Calculated properties

Formula, System, Method, Remark, "O 1s BE (vs. E_vac of the adsorbate-free surface, one-point calibration to experiment) [eV]", XPS chemical shift of O 1s from the substrate component [eV], ΔBE_initial(O 1s) vs. substrate peak [eV], Screening component of the substrate-referenced oxygen 1s binding-energy shift [eV]
"SiO2(101) (α-cristobalite, single SiOH: 4.9 nm⁻²)", "O atom (in C3H8ClOSi; bonded to H and Si; accepting an H bond from O, donating an H bond to O) of the adsorbed product of the step O-Si(nPr)Cl2* + H2O → O-Si(nPr)Cl(OH)* + HCl (earlier: Si(nPr)Cl3 binds at O-H and loses Cl as HCl), adsorbed at a surface density of 0.61 × 10¹⁴ per cm²", r2SCAN ΔSCF on r2SCAN+rVV10 geometries, "its lab check passed, but had no case like this; the product may have lower forms", 538.26, 0.29, 0.00, 0.29